Task: estimate the r2SCAN meta-GGA result for Sn substituting for Ta in Ta2O5 (space group Cmmm) (25% Sn).
Answer: total magnetization of the cell 1 Bohr magnetons and largest local spin magnetic moment μ<sub>spin</sub> 0.156 Bohr magnetons

Q: What does HSE06 hybrid DFT give for a manganese dopant on a cobalt site (MnCo) in CoCuNiSi (space group F-43m) (1 in every 8 substituted) (remark: doubtful)?
A: The total magnetization of the cell is 15.1 Bohr magnetons and the largest local spin magnetic moment μ<sub>spin</sub> is 3.650 Bohr magnetons.

Q: What does r2SCAN meta-GGA give for an iron dopant on a copper site (FeCu) in Cu<sub>2</sub>S<sub>4</sub>SiZn (space group Pmn2<sub>1</sub>) (1 in every 8 substituted)?
A: The total magnetization of the cell is 3 Bohr magnetons and the largest local spin magnetic moment μ<sub>spin</sub> is 2.644 Bohr magnetons.

Task: estimate the r²SCAN+rVV10 result for Al<sub>5</sub>Ca<sub>4</sub>NiO<sub>13</sub> (space group P1) (two solute atoms near each other) (remark: doubtful: the cell isn't fully relaxed).
Answer: total magnetization of the cell 6 Bohr magnetons, largest local spin magnetic moment μ<sub>spin</sub> 1.967 Bohr magnetons and binding energy E<sub>b</sub> of the defect pair (negative for attraction) -0.097 eV

Q: What does DFT-LDA give for a lead dopant on an antimony site (PbSb) in Cs<sub>3</sub>SbTe<sub>3</sub> (space group R3m) (1 in every 4 substituted) (remark: doubtful: the moment doesn't fit the electron count, so bands are partly filled on this k-mesh)?
A: The total magnetization of the cell is 0.834 Bohr magnetons and the largest local spin magnetic moment μ<sub>spin</sub> is 0.086 Bohr magnetons.

Task: estimate the WC result for a neutral P-on-S antisite (site 3 of 3) in a sheet of AgP2VS6 (20-atom cell) (remark: not the ground state; doubtful: the smearing may have much effect on the result).
Answer: total magnetization of the cell 2.8 Bohr magnetons and largest local spin magnetic moment μ<sub>spin</sub> 1.238 Bohr magnetons

Task: estimate the r²SCAN+D3(BJ) result for a neutral antimony vacancy defect (VSb) (site 1 of 2) in Al<sub>8</sub>As<sub>5</sub>PSb<sub>2</sub> (space group Cm) (48 atoms/cell).
Answer: total magnetization of the cell 1 Bohr magnetons and largest local spin magnetic moment μ<sub>spin</sub> 0.142 Bohr magnetons

Task: estimate the r²SCAN+rVV10 result for a molybdenum dopant on a silicon site (MoSi) in cubic CaO<sub>3</sub>Si perovskite (1 in every 8 substituted).
Answer: total magnetization of the cell 2 Bohr magnetons

Task: estimate the rVV10 result for an aluminum dopant on a germanium site (AlGe) in GeO<sub>3</sub>Sn (space group P2<sub>1</sub>/c) (1 in every 8 substituted) (remark: doubtful: the moment doesn't fit the electron count, so bands are partly filled on this k-mesh).
Answer: total magnetization of the cell 0.667 Bohr magnetons and largest local spin magnetic moment μ<sub>spin</sub> 0.069 Bohr magnetons

Task: estimate the DFT-LDA result for a neutral Cl vacancy (1-fold site) in ICl (space group Cm) (32-atom cell).
Answer: total magnetization of the cell 1 Bohr magnetons and largest local spin magnetic moment μ<sub>spin</sub> 0.328 Bohr magnetons

Task: estimate the r2SCAN meta-GGA result for a zinc dopant on a vanadium site (Zn<sub>V</sub>) in zircon-type O<sub>4</sub>ScV (space group I4<sub>1</sub>/amd) (1 in every 6 substituted).
Answer: total magnetization of the cell 3 Bohr magnetons and largest local spin magnetic moment μ<sub>spin</sub> 0.583 Bohr magnetons

Task: estimate the mBEEF result for the neutral silver self-interstitial (Ag<sub>i</sub>) in Ag<sub>3</sub>Se<sub>4</sub>V (space group P-43m) (32 atoms/cell).
Answer: total magnetization of the cell 1 Bohr magnetons and largest local spin magnetic moment μ<sub>spin</sub> 0.634 Bohr magnetons

Task: estimate the r²SCAN-L result for a platinum dopant on a niobium site (PtNb) in layered LiNbO<sub>2</sub> (1 in every 8 substituted).
Answer: total magnetization of the cell 0.999 Bohr magnetons and largest local spin magnetic moment μ<sub>spin</sub> 0.146 Bohr magnetons

Q: What does r²SCAN+D3(BJ) give for an arsenic dopant on a germanium site (AsGe) in LiNbO3-type GeO<sub>3</sub>Zn (space group R3c) (1 in every 8 substituted)?
A: The total magnetization of the cell is 0.926 Bohr magnetons and the largest local spin magnetic moment μ<sub>spin</sub> is 0.196 Bohr magnetons.

Q: What does GGA-PBEsol give for a nickel dopant on a scandium site (NiSc) in wolframite-type O<sub>4</sub>ScTa (1 in every 8 substituted)?
A: The total magnetization of the cell is 1 Bohr magnetons and the largest local spin magnetic moment μ<sub>spin</sub> is 0.753 Bohr magnetons.

Q: What does r2SCAN meta-GGA give for a neutral oxygen vacancy defect (VO) (site 3 of 3) in BaCuK<sub>2</sub>N<sub>6</sub>O<sub>12</sub> (space group Fmmm) (44 atoms/cell) (remark: doubtful)?
A: The total magnetization of the cell is 0.000 Bohr magnetons.